- Rb3VCl6 (space group C2/c): r2SCAN+U+rVV10 shear modulus of elasticity 10.2 GPa, Young's modulus 26.6 GPa, negative ratio of transverse to axial strain 0.30, theoretical density 3.04 g cm⁻³, K 21.4 GPa, A_U 0.13
- Zn3GaCr8S16 (space group R3m, no. 160): r2SCAN shear modulus of elasticity 45.2 GPa, Young's modulus 116 GPa, negative ratio of transverse to axial strain 0.28, theoretical density 3.96 g cm⁻³, K 88.9 GPa, A_U 0.22